r²SCAN predicts that the Pt–vacancy complex (Pt_{Si}–V_{Si}) in silicon-I (charge -2) (remark: such values missed their lab check; one k-point can split like atoms by about 0.3 eV; the frozen core may make Si's shifts 10 to 20% too large) has a Si 2p ΔBE (initial state, defective minus perfect crystal, 6-atom average at 2.6 Å from the defect center) of -0.36 eV, a Si 2p ΔBE (initial state, defective minus perfect crystal, 8-atom average at 4.0 Å from the defect center) of -0.67 eV and a Si 2p ΔBE (initial state, defective minus perfect crystal, 6-atom average at 4.6 Å from the defect center) of -0.37 eV.
r²SCAN predicts that the Zr–Li complex (Zr_{Si}–Liᵢ) in alpha-quartz silicon dioxide (charge +1) (remark: such values missed their lab check) has an initial-state Si 2p core-level shift ΔEB with respect to the perfect crystal for the atom at 3.8 Å from the defect centre of 0.50 eV, an initial-state Si 2p core-level shift ΔEB with respect to the perfect crystal for the atom at 4.0 Å from the defect centre of 1.15 eV, an initial-state Si 2p BE shift vs. pristine bulk (one atom at 4.1 Å from the defect center, lower-valued of 2 distinct environments there) of 0.90 eV, an initial-state Si 2p core-level binding energy shift relative to the pristine crystal for an atom 4.1 Å from the defect center (higher value of 2 inequivalent site types at that distance) of 0.96 eV, an initial-state O 1s core-level shift ΔEB with respect to the perfect crystal for the atom at 4.2 Å from the defect centre of 0.93 eV and an initial-state O 1s core-level shift ΔEB with respect to the perfect crystal for the atom at 5.1 Å from the defect centre of 0.94 eV.